First-principles data

WMo<sub>2</sub>S<sub>6</sub> (space group Cm), free-standing 2D crystal, 2-layer stack
functional: HSE06@PBE
remark: doubtful
ionization energy: 5.58 eV

HfZrC2 (space group R-3m), (10-10) surface, 4.7 Å film
functional: PBEsol
calculated band gap: 0.00 eV

InGaSe2, sheet
functional: r2SCAN
energy of formation: -0.58 eV/atom

ordered YSc<sub>1.5</sub>In<sub>0.5</sub>AlN<sub>4</sub> (space group Pm)
functional: vdW-DF
remark: doubtful: it includes the strain energy of another functional's geometry
energy of mixing from YSc2AlN4 and YIn2AlN4 in the R3m structure: 11.09 meV/atom

In<sub>2</sub>Ga<sub>2</sub>ScAlN<sub>6</sub> (space group P1)
functional: r2SCAN
remark: doubtful: it includes the strain energy of another functional's geometry
energy of formation: -0.78 eV/atom

SnPtSe<sub>4</sub> (space group C2/m)
functional: r2SCAN+D3(BJ)-ATM
volume: 24.5 Å³/atom

rock-salt MgSe (001) surface (space group Fm-3m), 13.6 Å thick
functional: HSE06@PBE
electron affinity: 3.14 eV

Ge5SiN8 (space group F-43m)
functional: PBE+D3(BJ)
calculated widest gap near the Fermi level: 1.886 eV
calculated gap between filled and empty levels: 1.886 eV

ordered HfS<sub>0.25</sub>Se<sub>1.75</sub> (space group P1), tellurium on the selenium site (Te<sub>Se</sub>) (site 5 of 7), 1 out of 14
functional: PBE0@PBE
calculated widest gap near the Fermi level: 1.550 eV
calculated gap between filled and empty levels: 1.550 eV

Zr2Fe (space group I4/mcm), Al substituting for Fe, 1 in 8
functional: PBEsol
density of states within about 0.4 eV of the Fermi level: 1.122 states/eV per atom

TiCuSb (space group P6<sub>3</sub>/mmc), hafnium on the titanium site (Hf<sub>Ti</sub>), 1 out of 12
functional: PBE
lattice constant a: 4.534 Å
lattice constant c: 5.807 Å
mean distance from the doped site to its 14 nearest neighbours: 3.003 Å
change in volume per atom: 0.845 %

Mg5Au (space group R32), neutral Mg vacancy (next to 2 Au and 10 Mg), 24-atom cell, Mg-rich
functional: PET-OMAD-S (machine-learned potential)
defect formation energy: 0.69 eV

Heusler MnFe<sub>2</sub>Al (space group Fm-3m)
functional: PBEsol
remark: not the ground state
density of states within about 0.4 eV of the Fermi level: 0.853 states/eV per atom
spin polarisation near the Fermi level: 73.92 %
largest spin moment on one atom: 2.113 μB

MgZnCl4 (space group C2/m), sheet, 2 layers
functional: PBEsol+D3
calculated band gap: 4.52 eV

NbS (space group P-6m2)
functional: WC
remark: doubtful: it includes the strain energy of another functional's geometry
energy of formation: -1.08 eV/atom

ordered CdTe<sub>0.25</sub>Se<sub>0.75</sub> (space group P-43m)
functional: LDA
density: 5.885 g/cm³
mean distance to the nearest neighbour: 2.638 Å
lattice constant a: 6.125 Å
mean distance from Te to its 4 nearest neighbours: 2.743 Å
mean distance from Se to its 4 nearest neighbours: 2.623 Å